Computed values

monoclinic Mo2BaO5F4 in P21 was studied in r2SCAN+rVV10, where its compression modulus equals 43 GPa.

CaSc8Pt10 in I4/m was studied in r2SCAN, where its compression modulus equals 117 GPa.

tetragonal Lu2SiO8S in I-4m2 was studied in r2SCAN, where its compression modulus equals 152 GPa.

D03 Co3Fe was studied in r2SCAN, where its compression modulus equals 204 GPa.

tetragonal SnTh2O5 in P4/nmm was studied in r2SCAN, where its compression modulus equals 79 GPa.

Within r2SCAN, orthorhombic ReW5Si12 in Cmmm is found to have a compression modulus of 235 GPa.

rhombohedral CoMn3V2Ti2 in R-3m was studied in r2SCAN, where its compression modulus equals 91 GPa.

Within r2SCAN, trigonal WTl2O6 in P321 is found to have a compression modulus of 124 GPa.

tetragonal Mg22Li2N7F25 in P4/mmm was studied in r2SCAN+rVV10, where its compression modulus equals 113 GPa.

Within r2SCAN, monoclinic CuBiCl4 in P21/c is found to have a compression modulus of 12 GPa.

Within r2SCAN, cubic Zr4As3 in I-43d is found to have a compression modulus of 135 GPa.

Ba8O7(O2) in I4/mmm was studied in r2SCAN, where its compression modulus equals 74 GPa.

trigonal MgSb2O6 in P-31m was studied in r2SCAN, where its compression modulus equals 129 GPa.

ZnInGaO4 in P2/m was studied in r2SCAN+rVV10, where its compression modulus equals 182 GPa.

Within r2SCAN, tetragonal TiRh2Ge in I4/mmm is found to have a compression modulus of 222 GPa.

monoclinic CaSr2Li4Si2N6 in C2/m was studied in r2SCAN, where its compression modulus equals 87 GPa.

Sc2ZrTlP2Se2 in R-3m was studied in r2SCAN, where its compression modulus equals 74 GPa.

Within r2SCAN+U, monoclinic VTi2O5 in C2/c is found to have a compression modulus of 189 GPa.

tetragonal Cu3BaGeO in I4/mmm was studied in r2SCAN+rVV10, where its compression modulus equals 98 GPa.

La3Ru2Sn3 in C2/m was studied in r2SCAN, where its compression modulus equals 69 GPa.

Within r2SCAN, monoclinic Al4MgAs4Te in P21 is found to have a compression modulus of 65 GPa.

Within r2SCAN, orthorhombic Ga7Pt4Na3 in Immm is found to have a compression modulus of 61 GPa.

hexagonal AlTaLu2C2 in P63/mmc was studied in r2SCAN, where its compression modulus equals 132 GPa.

Within r2SCAN, hexagonal Fe3Mn3Si2P in P-62m is found to have a compression modulus of 182 GPa.

trigonal La9C48O8 in P-3m1 was studied in r2SCAN+rVV10, where its compression modulus equals 120 GPa.

Cu3Sn2Ta2O12 in Pn-3 was studied in r2SCAN+U, where its compression modulus equals 222 GPa.

LiMnO4 in Cmcm was studied in r2SCAN+rVV10, where its compression modulus equals 38 GPa.

Nb3WCrSiB2 in Fmm2 was studied in LDA, where its compression modulus equals 274 GPa.

trigonal Ir2ScO6 in P-31m was studied in r2SCAN, where its compression modulus equals 186 GPa.

Within PBEsol, orthorhombic Re2W5C7 in Amm2 is found to have a compression modulus of 421 GPa.

KB2C4N in P-1 was studied in r2SCAN+rVV10, where its compression modulus equals 92 GPa.

trigonal CdP2O6N2H6 in P-3 was studied in r2SCAN+D4, where its compression modulus equals 54 GPa.